Calculated properties

r2SCAN gives xenotime thulium phosphate (remark: 4f levels left out) a calculated band gap of 6.99 eV. PBEsol predicts that Ti4O5 (I4/m) has a net spin moment of 0.00 Bohr magnetons per atom. r2SCAN predicts that the (101) surface of Ca3In2O6 (Pbam) has a surface energy per unit area of 1.34 J/m^2. HSE06 gives monoclinic Al16Sn7VO32 (Cm) a calculated band gap of 3.19 eV. G0W0 from r²SCAN, before the exciton gives triclinic Cs2Li2TiO4 (P-1) a calculated fundamental gap from G0W0 without electron–hole interaction of 6.51 eV. r²SCAN+rVV10 predicts that tetragonal strontium orthostannate (Sr2SnO4) (P4_2/ncm) has an elastic shear modulus of 57 GPa and an E of 149 GPa. r2SCAN gives orthorhombic YPdCu (Cmcm) a net spin moment of 0.00 Bohr magnetons per atom. r²SCAN+rVV10 predicts that the (010) surface of SnHPO4 (P21/c) has a surface energy per unit area of 0.33 J/m^2.